Simulation summary

With DD-RSH-CAM, we obtain for H6 Lu1 Rh1 (space group R$\bar{3}$m, #166) a calculated minimum direct band gap of 3.015 eV.
Calculations on Al6 Si5 (space group R$\bar{3}$c, #167) (in the Al$_{6}$Ge$_{5}$ lattice) with DFT (r2SCAN) yield an average distance from each atom to its closest neighbor of 2.500 Å and an average distance from the Si site to its first coordination shell of 2.564 Å.
With DFT (PBEsol), we obtain for Na1 O3 Ru1 (space group P2$_{1}$/m, #11) a bulk modulus B of 72 GPa.
With rVV10, we obtain for Pb1 Si1 Te3 (space group P$\bar{3}$1m, #162) a D(E) averaged from about 0.4 eV below to about 0.4 eV above E$_{F}$ of 0.564 states/eV per atom and a highest zone-center phonon frequency of the computed cell of 427.0 cm-1.
Calculations on Ga3AlSb3As (space group Pm) with DFT (PBEsol) yield an E$_{f}$ of -0.14 eV/atom.
Calculations on F6 K1 Li5 (space group C2/m, #12) with DFT (r2SCAN) yield an E$_{f}$ of -3.01 eV/atom.
Calculations on C1 N1 Zr4 (space group Cmmm, #65) with r2SCAN+D3(BJ)-ATM yield an E$_{f}$ of -1.08 eV/atom.
Calculations on ordered GaAs$_{0.2}$Sb$_{0.8}$ (space group Imm2, #44) with DFT (PBEsol) yield an E$_{f}$ of -0.15 eV/atom.
Calculations on ZnSiO$_{3}$ (zinc metasilicate) (space group Amm2, #38) (in the ZnGeO$_{3}$ lattice) with hybrid DFT (HSE06) yield a calculated minimum direct band gap of 4.543 eV.
With DFT (r2SCAN), we obtain for Al6 Cu2 Pt3 Rh1 (space group I4mm, #107) ((001)-plane biaxial strain: -1%) a lattice strain Δd/d$_{0}$ of the (001) planes of 1.322 %.
Calculations on La2CoRh2Ni (space group C2/m) with PBEsol+DMFT yield a largest screened d-shell local moment in the paramagnetic phase of 0.552 μ_B, a maximum equal-time d-shell moment of 1.556 μ_B and a QP mass enhancement of 1.522.
With DFT (PBEsol), we obtain for vacancy-ordered double perovskite cesium hexabromotellurate a G$_{VRH}$ of 6.48 GPa, an E$_{VRH}$ of 16.40 GPa, a c$_{11}$ of 18.14 GPa, a c$_{12}$ of 8.37 GPa and a c$_{44}$ of 7.83 GPa.
With DD-RSH-CAM, we obtain for Al1 Cd1 Ga1 Na2 S8 Zn3 (space group P1, #1) a calculated band gap of 4.31 eV.
With hybrid DFT (HSE06), we obtain for Mo3WN2 (space group Pmm2) (+1% uniaxial strain along [001]) a cell volume per atom of 11.8 Å³/atom.
With DFT (LDA), we obtain for Sn1 Te1 Zr1 (space group P4/nmm, #129) a D(E) averaged from about 0.2 eV below to about 0.2 eV above E$_{F}$ of 0.260 states/eV per atom.
Calculations on ordered In$_{0.75}$Al$_{0.25}$N (space group R3m, #160) with PET-OMat-S (machine-learned potential) yield a cell volume per atom of 14.7 Å³/atom.